Computed values

r²SCAN+rVV10 gives TaRuFeAl (F-43m) a hole effective mass m_h* harmonically averaged over directions of 0.395 m₀.